Compound & Space group & System & Method & Remark & net magnetic moment μ [μ_B/atom] & measured \\
\hline
CsCrP$_{2}$S$_{7}$ & No. 5 & - & LDA & - & 0.27 & - \\
Mn$_{3}$Zn$_{11}$ & No. 71 & (001) plane strained biaxially by -3%, remaining dimensions unchanged & GGA-PBEsol & - & 0.54 & - \\
FeNi$_{2}$Ga & No. 123 & P = 5 GPa & GGA-PBEsol & - & 0.75 & FeNi2Ga (orthorhombic martensite) at ambient pressure: saturation moment per atom = 0.792 μB (5 K) \\
HfPdMn & I4mm & - & HSE & - & 0.00 & - \\
orthorhombic FeNi$_4$Ru & Pmmm & - & MS-PBEl & - & 0.76 & - \\
Mn$_{2}$Rh$_{3}$As & No. 164 & keeping the Mn$_{2}$Rh$_{3}$Sb lattice & r²SCAN & - & 1.67 & - \\
Ag2Cu2O3 & I41/amd & at 9 GPa & MS1 & doubtful & 0.00 & - \\
Fe$_{9}$Co$_{2}$Pd & No. 123 & - & r²SCAN & - & 2.43 & - \\